Calculated properties

1. Σ3 (111) symmetric tilt grain boundary about the [1-10] axis in CsCl-type RuAl, with Mg substituting for Al, with 1.62 solute atoms per square nanometre: PBEsol (remark: not checked against measurements) E_seg (best site, relative to the matching site in bulk RuAl, negative if bound) -1.00 eV